First-principles data

Within transition-state theory on r2SCAN+rVV10, the reaction aniline → NHPh* + H* (by N-H scission, opening one of the surface's Si-N bonds) on amorphous Si2N2O substrate exposing 1.7 NH2, 3.4 OH and 3.4 NH sites per square nanometer (surface cell area 1.18 nm², p = 10 Pa) (remark: this method missed its lab check on sticking probabilities; its edge-sharing tetrahedra may be unusually reactive; one patch of a glass that a learned potential made; the product can fall back, so it assumes a further step that takes 1 s; the slab has a lower form; with estimated vibrations) is found to have a log10 of the net rate per site in s⁻¹ at 150 °C, ignoring competing reactions of -11.3, a log10 of the net rate per site in s⁻¹ at 250 °C, ignoring competing reactions of -9.4, a log10 of the net rate per site in s⁻¹ at 350 °C, ignoring competing reactions of -8.3 and a log10 of the net rate per site in s⁻¹ at 450 °C, ignoring competing reactions of -8.8.
A surface Zn atom (bonded to 3 O, and to O of the adsorbate; 1.6 Å below the adsorbate-free surface's top heavy atom) beside reacted hexafluoroacetylacetone (enol) (split into C5HF6O2 (on In and Zn) and H (on O)) on bare amorphous InGaZnO4 (coverage 0.86 per nm²) was studied in r2SCAN on r2SCAN+rVV10 geometries (remark: one small patch, and a learned potential made the glass; other products may be lower), where its net Bader charge of the zinc atom in the ground state equals 1.33 e and its final-state partial charge on Zn from Bader analysis, including the charge of the core hole equals 1.93 e.
Within HSE06 on r2SCAN+rVV10 geometries, the 180° domain wall on (21-30) in wurtzite Al0.870B0.130N (an IDB* with a kink every 2½ cells, whose step moves those kinks, one random arrangement of 216 sites) (remark: not checked against measurements) is found to have an EDW of 263 mJ/m².
bond scission in CH2NH2* yielding CHNH2* + H* on Si-terminated TiSi(210) (axes chosen so that b < c < a) was studied in RPBE//rev-vdW-DF2 (remark: not checked against measurements), where its surface reaction energy ΔE, each adsorbate in its own cell equals 0.01 eV.
an adlayer of atomic O on Al/Sc-terminated Al3Sc(111) (1.16 nm² cell) was studied in rev-vdW-DF2 (remark: may be far too high, as forms that rebuild the surface were set aside), where its work function at a coverage of 14.6 per nm² equals 5.06 eV.
CH2N(CH2)CH2C(CH2)O(ads) → CH2C(CH2)O(ads) + CH2NCH2(ads) on Cu(111) was studied in harmonic transition-state theory on RPBE//rev-vdW-DF2, where its log10 of the rate constant of the forward reaction in s⁻¹ at 200 °C equals 3.3, its log10 of the rate constant of the forward reaction in s⁻¹ at 300 °C equals 5.1, its log10 of the rate constant of the forward reaction in s⁻¹ at 400 °C equals 6.3 and its log10(k_rev/s⁻¹) at 300 °C, per site at unit coverages equals 4.7.
an isolated neutral Be–Mo atom pair (lowest state identified, negative values mean the molybdenum end is negative) was studied in scalar-relativistic r2SCAN, where its net electric dipole at a pair distance of 0.35 Å equals 1.49 D, its net electric dipole at a pair distance of 0.4 Å equals 1.71 D, its net electric dipole at a pair distance of 0.45 Å equals 2.02 D, its net electric dipole at a pair distance of 0.5 Å equals 2.35 D, its net electric dipole at a pair distance of 0.6 Å equals 2.95 D and its net electric dipole at a pair distance of 0.7 Å equals 3.35 D.
Within r2SCAN with semicore states, a Zn atom (bonded to 4 O at 1.94 to 2.05 Å) in non-crystalline In–Ga–Zn oxide with [In]:[Ga]:[Zn] = 2:1:1 (defect-free quenched configuration #3) (remark: such values missed their lab check; a learned potential made the glass) is found to have a QCC C_Q for Zn-67 of 22.2 MHz.
adsorbed SiH2Cl2 on bare Ru(0001) (coverage 0.99 per nm², reacted: split into SiCl2 (on Ru) and 2 × H (on Ru), 2 Si-H bonds opened) was studied in r2SCAN+rVV10 (remark: this method missed its lab check), where its reactive adsorption energy E_ads vs. gas-phase adsorbate (more negative = stronger binding) equals -3.57 eV.
Within r²SCAN, H interstitial in 3:1:1 (In:Ga:Zn) amorphous In-Ga-Zn oxide (charge +1 (hydroxyl), O–Zn bond length 1.98 Å, O–In 2.12 and 2.58 Å, H to next O 1.74 Å) (remark: a learned potential made the glass; this method's wavenumbers just missed their lab check) is found to have an O-H stretching frequency in the harmonic approximation of 3168 cm⁻¹, an O–H distance of 0.992 Å and a Bader charge of the hydrogen atom of 0.61 e.
An O atom (neighbours Ga at 1.93 Å (which has 5 O), In at 2.09 Å (5 O), In at 2.13 Å (4 O), In at 2.50 Å (7 O)) in non-crystalline In–Ga–Zn oxide with [In]:[Ga]:[Zn] = 10:1:1 (no defects, quench #3, broadening = 1 eV, energy calibrated to expt. ZnO peak) was studied in r2SCAN with half a core hole (remark: such values missed their lab check; a learned potential made the glass), where its O K-edge XANES onset energy at σ = 0.25 Mb equals 531.75 eV, its O K-edge XAS centroid (528–548 eV) equals 538.74 eV, its 1st peak energy in O K-XANES (of 2 peaks) equals 536.0 eV and its E_peak (O K-edge XAS, 2nd of 2 peaks) equals 539.3 eV.
the gas-phase reaction GaH2(NHMe) → GaH3 + HN=CH2 was studied in ωB97M(2)//PBE0-D3(BJ) (remark: not checked against measurements), where its ΔH_298K for the reaction equals 161.9 kJ/mol.